Computed values

Compound, System, Method, Remark, Peak cross-section of the O K-edge absorption (1st of 2 peaks) [Mb], Peak cross-section of the O K-edge absorption (2nd of 2 peaks) [Mb]
amorphous InGaZnO4 of low density (5.24 g/cm³), "O atom (neighbours Ga at 1.81 Å (which has 4 O), Zn at 1.89 Å (3 O), In at 2.08 Å (5 O)), defect-free, quenched sample 4, 1 eV broadening, energy scale calibrated to ZnO's measured peak", r²SCAN with a full core hole, not checked against measurements; a learned potential made the glass, 1.29, 0.92